Calculations on δ-WN in #187 (uniaxially strained by +3.6% along [1-100], zero transverse strain) with DFT (PBE) (remark: without LO-TO splitting) yield a highest optical phonon frequency at Γ of 435 cm-1.
With GFN1-xTB (tight binding), we obtain for Ga2AlAs3 in Imm2 (-2% biaxial strain in the (001) plane) (remark: without LO-TO splitting) a highest optical phonon frequency at Γ of 340 cm-1.
With DFT-LDA, we obtain for Sn2Cs2Br3I3 in #47 (remark: without LO-TO splitting) a highest optical phonon frequency at Γ of 120 cm-1.
With DFT (PBEsol), we obtain for Hg2SSe in P3m1 (remark: without LO-TO splitting) a highest optical phonon frequency at Γ of 243 cm-1.